Simulation summary

| Crystal | Space group | System | Functional | ¹³C hyperfine A-tensor eigenvalue closest to zero [MHz] | Intermediate-magnitude principal value of the ¹³C hyperfine tensor [MHz] | ¹³C hyperfine principal value Azz (largest in magnitude) [MHz] | Core-polarization contribution to the ¹³C isotropic hyperfine coupling constant [MHz] |
|---|---|---|---|---|---|---|---|
| 4H-SiC | P63mc | P on Si's site next to interstitial C, 4H polytype, charge +1, spin 1, on the hexagonal site of Si, about Cs symmetry, nucleus: C with 1 C at 1.36 Å, 1 P at 1.70 Å and 1 Si at 1.82 Å, part of the defect, 1.36 Å from the atom with the most spin | HSE06 | 0.01 | -7.49 | 69.5 | -32.4 |